Computed values

Compound, Space group, Case, Functional, Result
NbCo2Ni (0001), "R-3m, no. 166", 6.2 Å film, r²SCAN, net magnetic moment 0.4 μB per atom
SnPbSb2O4Cl2, Amm2, -, r²SCAN, hole mass (harmonic mean over directions) 1.049 m_e